- α-TiNBr, Fe substitutional on Ti (FeTi): r2SCAN+rVV10 with HSE06 band edges (remark: further charges may be stable) number of unpaired electrons in the 0 charge state 4, number of unpaired electrons in the -1 charge state 5
- ordered Mg0.75Cd0.25Te in P-43m, Al substitutional on Mg (AlMg): r2SCAN+rVV10 with HSE06 band edges number of unpaired electrons in the +1 charge state 0.00, number of unpaired electrons in the 0 charge state 1, number of unpaired electrons in the -1 charge state 0.00
- double perovskite Sr2InTaO6, F substitutional on O (FO), 4e site (0.19, 0.02, 0.26): r2SCAN with HSE06 band edges (remark: further charges may be stable) number of unpaired electrons in the +1 charge state 0.00, number of unpaired electrons in the 0 charge state 1, number of unpaired electrons in the -1 charge state 0.00
- diamond-cubic Ge in Fd-3m, P on Ge's site: r2SCAN with HSE06 band edges number of unpaired electrons in the +1 charge state 0.00, number of unpaired electrons in the 0 charge state 1